Task: estimate the r²SCAN+rVV10 result for Rb₂CaEuSb₂ in P-4m2.
Answer: u_rms,∥c(Sb, 298 K) 0.133 Å and rms displacement of Sb perpendicular to c at 298 K 0.129 Å

Task: estimate the r²SCAN+rVV10 result for Mg(H2PO4)2·2H2O in P21/c.
Answer: P rms displacement from equilibrium along a, ⟨u_a²⟩^(1/2), at 298 K 0.092 Å, u_rms(P) along b at 298 K 0.085 Å, u_rms,∥c(P, 298 K) 0.076 Å, O rms displacement from equilibrium along a, ⟨u_a²⟩^(1/2), at 298 K 0.117 Å, u_rms(O) along b at 298 K 0.119 Å and u_rms,∥c(O, 298 K) 0.108 Å

Task: estimate the DFT-r2SCAN result for ScSe2 in C2/m.
Answer: Sc rms displacement from equilibrium along a, ⟨u_a²⟩^(1/2), at 298 K 0.094 Å, u_rms(Sc) along b at 298 K 0.096 Å, u_rms,∥c(Sc, 298 K) 0.090 Å, Se rms displacement from equilibrium along a, ⟨u_a²⟩^(1/2), at 298 K 0.082 Å, u_rms(Se) along b at 298 K 0.100 Å and u_rms,∥c(Se, 298 K) 0.091 Å

Q: What does DFT-r2SCAN give for NaGdMgWO₆ in P2₁?
A: The Mg rms displacement from equilibrium along a, ⟨u_a²⟩^(1/2), at 298 K is 0.071 Å, the u_rms(Mg) along b at 298 K is 0.070 Å, the u_rms,∥c(Mg, 298 K) is 0.069 Å, the W rms displacement from equilibrium along a, ⟨u_a²⟩^(1/2), at 298 K is 0.056 Å, the u_rms(W) along b at 298 K is 0.056 Å and the u_rms,∥c(W, 298 K) is 0.057 Å.

Q: What does DFT-r2SCAN give for alpha-SrTa₂O₆?
A: The Sr rms displacement from equilibrium along a, ⟨u_a²⟩^(1/2), at 298 K is 0.098 Å, the u_rms(Sr) along b at 298 K is 0.068 Å, the u_rms,∥c(Sr, 298 K) is 0.072 Å, the Ta rms displacement from equilibrium along a, ⟨u_a²⟩^(1/2), at 298 K is 0.058 Å, the u_rms(Ta) along b at 298 K is 0.062 Å and the u_rms,∥c(Ta, 298 K) is 0.060 Å.

Task: estimate the r²SCAN+rVV10 result for Na₂LiY₃Se₆ in C2/m.
Answer: Y rms displacement from equilibrium along a, ⟨u_a²⟩^(1/2), at 298 K 0.086 Å, u_rms(Y) along b at 298 K 0.086 Å, u_rms,∥c(Y, 298 K) 0.103 Å, Se rms displacement from equilibrium along a, ⟨u_a²⟩^(1/2), at 298 K 0.093 Å, u_rms(Se) along b at 298 K 0.093 Å and u_rms,∥c(Se, 298 K) 0.096 Å

Task: estimate the DFT-r2SCAN result for hexagonal Tb(OH)₃.
Answer: u_rms,∥c(Tb, 298 K) 0.065 Å, rms displacement of Tb perpendicular to c at 298 K 0.079 Å, u_rms,∥c(O, 298 K) 0.098 Å, rms displacement of O perpendicular to c at 298 K 0.093 Å, u_rms,∥c(H, 298 K) 0.239 Å and rms displacement of H perpendicular to c at 298 K 0.155 Å

Task: estimate the r²SCAN+rVV10 result for Na₂AgSb in Cmcm.
Answer: Na rms displacement from equilibrium along a, ⟨u_a²⟩^(1/2), at 298 K 0.150 Å, u_rms(Na) along b at 298 K 0.180 Å, u_rms,∥c(Na, 298 K) 0.159 Å, Ag rms displacement from equilibrium along a, ⟨u_a²⟩^(1/2), at 298 K 0.175 Å, u_rms(Ag) along b at 298 K 0.134 Å and u_rms,∥c(Ag, 298 K) 0.117 Å

Q: What does DFT-r2SCAN give for CaTa₂O₃(PO₄)₂ in C2/c?
A: The Ca rms displacement from equilibrium along a, ⟨u_a²⟩^(1/2), at 298 K is 0.099 Å, the u_rms(Ca) along b at 298 K is 0.079 Å, the u_rms,∥c(Ca, 298 K) is 0.092 Å, the Ta rms displacement from equilibrium along a, ⟨u_a²⟩^(1/2), at 298 K is 0.060 Å, the u_rms(Ta) along b at 298 K is 0.062 Å and the u_rms,∥c(Ta, 298 K) is 0.063 Å.

Q: What does DFT-r2SCAN give for LaHfTaO₆ in P-31c?
A: The u_rms,∥c(O, 298 K) is 0.091 Å and the rms displacement of O perpendicular to c at 298 K is 0.087 Å.

Task: estimate the DFT-r2SCAN result for CuZrNS in R-3m.
Answer: u_rms,∥c(S, 298 K) 0.076 Å and rms displacement of S perpendicular to c at 298 K 0.087 Å

Task: estimate the DFT-r2SCAN result for Cu₂MnAlSe₄ in I-4.
Answer: u_rms,∥c(Se, 298 K) 0.108 Å and rms displacement of Se perpendicular to c at 298 K 0.108 Å

Q: What does r²SCAN+rVV10 give for Sr₂Hf₃S₈ in C2/m?
A: The S rms displacement from equilibrium along a, ⟨u_a²⟩^(1/2), at 298 K is 0.102 Å, the u_rms(S) along b at 298 K is 0.103 Å and the u_rms,∥c(S, 298 K) is 0.107 Å.

Q: What does DFT-r2SCAN give for B₄TeO₈ in C2/c?
A: The O rms displacement from equilibrium along a, ⟨u_a²⟩^(1/2), at 298 K is 0.068 Å, the u_rms(O) along b at 298 K is 0.066 Å and the u_rms,∥c(O, 298 K) is 0.066 Å.

Task: estimate the DFT-r2SCAN result for LaZnF5 in C2/c.
Answer: F rms displacement from equilibrium along a, ⟨u_a²⟩^(1/2), at 298 K 0.162 Å, u_rms(F) along b at 298 K 0.164 Å and u_rms,∥c(F, 298 K) 0.164 Å

Task: estimate the r²SCAN+rVV10 result for CrTeS₄ in P2/m.
Answer: Cr rms displacement from equilibrium along a, ⟨u_a²⟩^(1/2), at 298 K 0.073 Å, u_rms(Cr) along b at 298 K 0.073 Å, u_rms,∥c(Cr, 298 K) 0.101 Å, Te rms displacement from equilibrium along a, ⟨u_a²⟩^(1/2), at 298 K 0.082 Å, u_rms(Te) along b at 298 K 0.075 Å and u_rms,∥c(Te, 298 K) 0.116 Å

Q: What does DFT-r2SCAN give for Ti₂NbC in C2/m?
A: The Ti rms displacement from equilibrium along a, ⟨u_a²⟩^(1/2), at 298 K is 0.064 Å, the u_rms(Ti) along b at 298 K is 0.064 Å, the u_rms,∥c(Ti, 298 K) is 0.071 Å, the Nb rms displacement from equilibrium along a, ⟨u_a²⟩^(1/2), at 298 K is 0.124 Å, the u_rms(Nb) along b at 298 K is 0.094 Å and the u_rms,∥c(Nb, 298 K) is 0.075 Å.

Task: estimate the r²SCAN+U result for Zn₂CrV₃O₈ in R-3.
Answer: u_rms,∥c(O, 298 K) 0.068 Å and rms displacement of O perpendicular to c at 298 K 0.070 Å

Task: estimate the DFT-r2SCAN result for Ti₂Cu in I4/mmm.
Answer: u_rms,∥c(Ti, 298 K) 0.076 Å, rms displacement of Ti perpendicular to c at 298 K 0.069 Å, u_rms,∥c(Cu, 298 K) 0.100 Å and rms displacement of Cu perpendicular to c at 298 K 0.099 Å

Task: estimate the DFT-r2SCAN result for PrNi₂B₂C in I4/mmm.
Answer: u_rms,∥c(C, 298 K) 0.077 Å and rms displacement of C perpendicular to c at 298 K 0.073 Å

Task: estimate the DFT-r2SCAN result for Zn₃GaRhO₆ in R3m.
Answer: u_rms,∥c(Zn, 298 K) 0.078 Å, rms displacement of Zn perpendicular to c at 298 K 0.083 Å, u_rms,∥c(Ga, 298 K) 0.076 Å, rms displacement of Ga perpendicular to c at 298 K 0.064 Å, u_rms,∥c(Rh, 298 K) 0.060 Å and rms displacement of Rh perpendicular to c at 298 K 0.053 Å

Q: What does DFT-r2SCAN give for CuPt-ordered In₀.₅Ga₀.₅P in R3m?
A: The u_rms,∥c(In, 298 K) is 0.093 Å, the rms displacement of In perpendicular to c at 298 K is 0.097 Å, the u_rms,∥c(Ga, 298 K) is 0.089 Å, the rms displacement of Ga perpendicular to c at 298 K is 0.091 Å, the u_rms,∥c(P, 298 K) is 0.085 Å and the rms displacement of P perpendicular to c at 298 K is 0.088 Å.

Q: What does DFT-r2SCAN give for La₂N₂Se in C2/c?
A: The La rms displacement from equilibrium along a, ⟨u_a²⟩^(1/2), at 298 K is 0.078 Å, the u_rms(La) along b at 298 K is 0.080 Å, the u_rms,∥c(La, 298 K) is 0.076 Å, the N rms displacement from equilibrium along a, ⟨u_a²⟩^(1/2), at 298 K is 0.092 Å, the u_rms(N) along b at 298 K is 0.088 Å and the u_rms,∥c(N, 298 K) is 0.086 Å.

Q: What does DFT-r2SCAN give for Lu₂O₂S in P-3m1?
A: The u_rms,∥c(Lu, 298 K) is 0.063 Å, the rms displacement of Lu perpendicular to c at 298 K is 0.062 Å, the u_rms,∥c(O, 298 K) is 0.070 Å, the rms displacement of O perpendicular to c at 298 K is 0.072 Å, the u_rms,∥c(S, 298 K) is 0.068 Å and the rms displacement of S perpendicular to c at 298 K is 0.073 Å.

Q: What does r²SCAN+rVV10 give for K4Y3SbSe8 in R-3m?
A: The u_rms,∥c(K, 298 K) is 0.117 Å, the rms displacement of K perpendicular to c at 298 K is 0.131 Å, the u_rms,∥c(Y, 298 K) is 0.103 Å, the rms displacement of Y perpendicular to c at 298 K is 0.091 Å, the u_rms,∥c(Sb, 298 K) is 0.109 Å and the rms displacement of Sb perpendicular to c at 298 K is 0.100 Å.

Q: What does DFT-r2SCAN give for CaMgF₄ in C2/c?
A: The Ca rms displacement from equilibrium along a, ⟨u_a²⟩^(1/2), at 298 K is 0.083 Å, the u_rms(Ca) along b at 298 K is 0.081 Å, the u_rms,∥c(Ca, 298 K) is 0.085 Å, the Mg rms displacement from equilibrium along a, ⟨u_a²⟩^(1/2), at 298 K is 0.079 Å, the u_rms(Mg) along b at 298 K is 0.088 Å and the u_rms,∥c(Mg, 298 K) is 0.075 Å.

Task: estimate the DFT-r2SCAN result for La₂Zr₂O₅Se₂ in I4/mmm.
Answer: u_rms,∥c(Se, 298 K) 0.085 Å and rms displacement of Se perpendicular to c at 298 K 0.077 Å

Q: What does r²SCAN+U give for SrFe(PO₄)F₂ in P2₁/c?
A: The F rms displacement from equilibrium along a, ⟨u_a²⟩^(1/2), at 298 K is 0.106 Å, the u_rms(F) along b at 298 K is 0.097 Å and the u_rms,∥c(F, 298 K) is 0.093 Å.

Task: estimate the DFT-r2SCAN result for Zn₂SiO₄ in I-42m.
Answer: u_rms,∥c(Zn, 298 K) 0.098 Å, rms displacement of Zn perpendicular to c at 298 K 0.082 Å, u_rms,∥c(Si, 298 K) 0.074 Å, rms displacement of Si perpendicular to c at 298 K 0.075 Å, u_rms,∥c(O, 298 K) 0.095 Å and rms displacement of O perpendicular to c at 298 K 0.087 Å

Q: What does DFT-r2SCAN give for LiSrGaN₂ in C2/m?
A: The Ga rms displacement from equilibrium along a, ⟨u_a²⟩^(1/2), at 298 K is 0.068 Å, the u_rms(Ga) along b at 298 K is 0.067 Å, the u_rms,∥c(Ga, 298 K) is 0.068 Å, the N rms displacement from equilibrium along a, ⟨u_a²⟩^(1/2), at 298 K is 0.077 Å, the u_rms(N) along b at 298 K is 0.083 Å and the u_rms,∥c(N, 298 K) is 0.079 Å.

Q: What does r²SCAN+rVV10 give for ordered Hg₀.₂₅Zn₀.₇₅Te in Pmn2₁?
A: The Hg rms displacement from equilibrium along a, ⟨u_a²⟩^(1/2), at 298 K is 0.156 Å, the u_rms(Hg) along b at 298 K is 0.161 Å, the u_rms,∥c(Hg, 298 K) is 0.154 Å, the Zn rms displacement from equilibrium along a, ⟨u_a²⟩^(1/2), at 298 K is 0.131 Å, the u_rms(Zn) along b at 298 K is 0.131 Å and the u_rms,∥c(Zn, 298 K) is 0.129 Å.

Q: What does DFT-r2SCAN give for Cu₃SbSe₃ in Pnma?
A: The Cu rms displacement from equilibrium along a, ⟨u_a²⟩^(1/2), at 298 K is 0.143 Å, the u_rms(Cu) along b at 298 K is 0.140 Å, the u_rms,∥c(Cu, 298 K) is 0.191 Å, the Sb rms displacement from equilibrium along a, ⟨u_a²⟩^(1/2), at 298 K is 0.110 Å, the u_rms(Sb) along b at 298 K is 0.118 Å and the u_rms,∥c(Sb, 298 K) is 0.138 Å.